Simulation summary

With DFT-PBEsol, we obtain for LaYAl2O6 (I-42m) a mean atomic volume of 10.4 Å3/atom.
With PET-OMat-S (machine-learned potential), we obtain for HfMoNi2Si8 (P2/m) a mean atomic volume of 15.1 Å3/atom.